First-principles data

crystal  symmetry  case  method  remark  result
individual Zr atom on the (111) surface of Cu  -  -  RPBE  the same calculation in r2SCAN+rVV10 missed its lab check on metal adatoms; functionals disagree on its spin  adatom adsorption energy E<sub>ads</sub> (gas-phase atom as zero, negative if bound) -3.547 eV
wurtzite ZnO  P63mc  Cu on Zn's site next to Mg on Zn's site, charge +1, spin 1, about C1 symmetry, nucleus: Zn with 4 O at 1.95 to 2.04 Å, 3.29 Å from the atom with the most spin  r2SCAN on HSE06 geometries  the isotropic part lacks core polarization  isotropic hyperfine coupling constant of ⁶⁷Zn -4.25 MHz; b(⁶⁷Zn) (hyperfine convention A∥ = a + 2b) -0.58 MHz